Calculated properties

Within r2SCAN, the 10 O atoms (those within 4 Å of the defect) at an O vacancy (charge 0; the missing O was bonded to 2 In and 1 Ga; nearest metals In at 2.4 Å, In at 2.5 Å, Ga at 3.1 Å, Ga at 3.4 Å and In at 3.5 Å) in a-InGaZnO4 at a low density of 5.24 g/cm³ (remark: not checked against measurements; a learned potential made the glass) is found to have a mean O 1s ΔBE (initial state, same atoms, defective minus defect-free) of 0.14 eV.